crystal & system & theory & remark & result \\
\hline
α-cristobalite SiO$_2$(101) at a hydroxyl coverage of 4.9 nm⁻² (one OH per silanol Si) & reaction Ge-O-H* + Ti(OMe)4 → Ge-O-Ti(OMe)3* + MeOH (next cycle's ligand exchange; following O-H* + GeCl4 → O-GeCl3* + HCl and then O-GeCl3* + H2O → O-GeCl2(OH)* + HCl and then O-GeCl2(OH)* + H2O → O-GeCl(OH)2* + HCl and then O-GeCl(OH)2* + H2O → O-Ge(OH)3* + HCl; the grafted Ge is bonded to one O of the surface), lateral cell size 1.63 nm² & HSE06-D3(BJ)//r²SCAN+rVV10 & r2SCAN+rVV10 missed its lab check on barriers & energy barrier relative to the adsorbed reactants 0.51 eV; barrier height measured from the separated reactants -0.85 eV; E$_a$,rev (from adsorbed products) 0.53 eV; effective barrier with desorption included (largest climb from any state to a later one along the reaction path) 0.56 eV \\
2×1-reconstructed silicon (100) surface with each dimer capped by one OH and one H, every OH at the same end along the row & reaction O-H* + O-Sn(NMe2)3* → (O)2Sn(NMe2)2* + HNMe2 (later ligand exchange; following O-H* + Sn(NMe2)4 → O-Sn(NMe2)3* + HNMe2; the grafted Sn is bonded to one O of the surface), lateral cell size 1.18 nm² & HSE06-D3(BJ)//r²SCAN+rVV10 with a CCSD(T) cluster correction & r2SCAN+rVV10 missed its lab check on barriers; may be largely strain & activation energy E$_a$ 0.36 eV; E$_a$,rev (from adsorbed products) 0.63 eV; effective barrier with desorption included (largest climb from any state to a later one along the reaction path) 0.53 eV \\